First-principles data

Au3AgIn (P3m1) by r2SCAN => average DOS within approximately ±0.2 eV of the Fermi level 0.316 states/eV per atom
TiPdSi2 (010) surface (P21/m), 3.5 Å thick by PBEsol => average DOS within approximately ±0.2 eV of the Fermi level 0.786 states/eV per atom
WGe2 (I4/mmm), (001) surface, 16.4 Å film by PBEsol => average DOS within approximately ±0.2 eV of the Fermi level 0.632 states/eV per atom
HfN (P63/mmc) by PBEsol => average DOS within approximately ±0.2 eV of the Fermi level 0.254 states/eV per atom, mean Fermi velocity ⟨v_F⟩ 5.106 10⁵ m/s